Calculated properties

* LuScO3 (Pnma): r2SCAN maximum polar-mode LO frequency ωLO 711 cm-1
* Cs3AlGe2O7 (C2/c): r2SCAN root-mean-square displacement of Cs along one axis at 298 K 0.143 Å, root-mean-square displacement of Al along one axis at 298 K 0.101 Å, root-mean-square displacement of Ge along one axis at 298 K 0.100 Å, root-mean-square displacement of O along one axis at 298 K 0.131 Å
* Mg2ZnO3 (P-3m1): r2SCAN electron polaron coupling constant α 1.69, polaron binding energy for electrons 133 meV, electron polaron mass 0.47 m_e, Fröhlich polaron coupling constant for holes 4.23, hole-polaron mass m_pol 8.3 m_e, mean LO phonon frequency ωLO 77 meV
* Ba4SiP4 (P-43n): r²SCAN+rVV10 highest phonon frequency ω_max 420 cm-1, highest Γ-point LO phonon wavenumber 420 cm-1, phonon band centre 166 cm-1, Debye temperature θD from the average phonon frequency 318 K, widest gap in the phonon density of states 82 cm-1, vibrational energy at 0 K 30.9 meV per atom